First-principles data

Within HLE17, C28H22O2S4 (P2_1/c) (at 2 gigapascals) is found to have a computed lowest direct band-gap energy E_dir of 1.390 eV.